crystal, symmetry, system, method, magnetic moment per atom [μB/atom]
vanadium niobium oxide (VNbO₄), #119, under biaxial strain of +0.5% in the (001) plane, DFT (PBE), 0.31